Simulation summary

According to r2SCAN, SrHfTeO6 (space group P-31c) has a K/G of 2.10, a longitudinal sound velocity of 5.10 km s⁻¹, a transverse sound velocity of 2.75 km s⁻¹, a vm of 3.07 km s⁻¹, a Debye temperature of 373 K and a minimum lattice thermal conductivity κ_min of 0.98 W/m·K.